First-principles data

r²SCAN+rVV10 gives monoclinic LaPCl in P21/c a formation enthalpy of -2.03 eV per atom. r²SCAN+D4 predicts that MoSeI in F-43m has a mass per unit volume of 6.83 g/cm^3 and an energy above the convex hull of competing phases of -2 meV/atom. r²SCAN+rVV10 gives RbK3Cl4 in Pm-3m an average volume per atom of 31.6 Å³ per atom. r²SCAN+rVV10 gives cubic CsRbNaSb in F-43m a net spin moment of 0.00 μ_B/atom. evGW0 from r²SCAN predicts that MgH(BH4) in P212121 has an evGW0 direct band gap of 9.63 eV. DFT (r²SCAN) gives FePO4 in C2221 (start: r²SCAN) a r2SCAN mean-field band gap underlying one-shot GW of 2.47 eV. r2SCAN predicts that tetragonal MnRhN in P4/mmm has a formation enthalpy of -0.35 eV per atom. r²SCAN+U+rVV10 gives AgMnSbBr6 in P312 a mass per unit volume of 4.84 g/cm^3 and an energy above the convex hull of competing phases of 11 meV/atom. HSEsol gives orthorhombic Mg2Zn2TeSe3 in Fmm2 a net spin moment of 0.00 μ_B/atom. HSE06 gives orthorhombic ThMn2AsN in Cmcm a calculated energy band gap of 0.00 eV. r2SCAN gives monoclinic NaCaScO3 in C2/m an average volume per atom of 12.3 Å³ per atom. r²SCAN+rVV10 predicts that cubic KRaBi in F-43m has a formation enthalpy of -0.81 eV per atom. r2SCAN gives rhombohedral Ag3SI (silver sulfide iodide) in R3 a mass per unit volume of 6.78 g/cm^3, an energy above the convex hull of competing phases of 31 meV/atom and a cohesion energy of 2.73 eV per atom. As measured, Ag3SI (β, Pm-3m) has a density of 6.86 g/cm³ (single crystal, measured density). HSE06 predicts that Lu5Ta3O6N6 in P1 has an average volume per atom of 13.2 Å³ per atom. r2SCAN predicts that tetragonal Na4MnOF4 in P4/nmm has an average volume per atom of 11.7 Å³ per atom. r2SCAN gives tetragonal Li4Ca3F10 in I4/mmm a calculated smallest direct gap of 8.25 eV. r²SCAN+rVV10 predicts that rock-salt cesium hydride (non-spin-polarized) has a mass per unit volume of 3.58 g/cm^3 and a cohesion energy of 1.85 eV per atom. Measurements on CsH (Fm-3m) find a cohesive energy of 82 kcal/mol. Measurements on CsH (rock salt, Fm-3m) find a density of 3.41 g/cm³ (X-ray density). r2SCAN predicts that trigonal Eu2MgH6 in P-3m1 has an average volume per atom of 11.3 Å³ per atom. r²SCAN+rVV10 gives orthorhombic TlGaSb2O8 in Imm2 a modulus of elasticity in shear of 64 GPa and a Young's modulus of 174 GPa. r²SCAN+rVV10 predicts that rhombohedral Rb3Zr2Cl9 in R-3c has a formation enthalpy of -2.26 eV per atom. PBE gives tetragonal MoReB in P4/mbm a mass per unit volume of 13.59 g/cm^3, an energy above the convex hull of competing phases of 53 meV/atom, a cohesion energy of 7.09 eV per atom and a density of states at the Fermi level of 0.58 per eV per atom. HSE06 gives monoclinic Sc2GeF8 in Cc a calculated smallest direct gap of 5.67 eV. r²SCAN+rVV10 gives orthorhombic TlRaO2Br in Cmcm a net spin moment of 0.00 μ_B/atom. r2SCAN predicts that LaPd3Pt2 in P6222 has a formation enthalpy of -0.72 eV per atom. r2SCAN gives orthorhombic Na4LiCoS4 in I222 an average volume per atom of 20.3 Å³ per atom. r2SCAN predicts that LuMn2 in Cmcm has a net spin moment of 0.01 μ_B/atom. r2SCAN gives tetragonal Mn2Co3NiGe2 in P-4m2 a site magnetic moment (max.) of 3.40 μB, a saturation magnetic polarisation Js of 1.36 T, an unsigned degree of spin polarisation at EF of 100 % and a magnetic energy difference ΔE = E_other − EFM (lowest-energy other order) of 86 meV per magnetic atom. PBE gives cubic Nd3Mg in Fm-3m an average volume per atom of 32.4 Å³ per atom. PBE gives LiGaO2 in Pna21 a formation enthalpy of -2.02 eV per atom. PBE predicts that orthorhombic NpCoSi2 in Cmcm has an average volume per atom of 16.0 Å³ per atom. PBE predicts that orthorhombic CuSbF7 in Imma has a mass per unit volume of 3.30 g/cm^3, an energy above the convex hull of competing phases of -20 meV/atom and a cohesion energy of 3.59 eV per atom. r2SCAN gives orthorhombic Ag2GeS3 in Cmc21 a formation enthalpy of -0.30 eV per atom. When it is measured, the formation enthalpy is -198 kJ/mol, or -0.342 eV/atom (298 K, EMF).